| formula | space group | functional | mean altermagnetic splitting in HSE06 [eV] |
|---|---|---|---|
| MnFeF₆ | C2/c, no. 15 | DFT-HSE06 | 0.170 |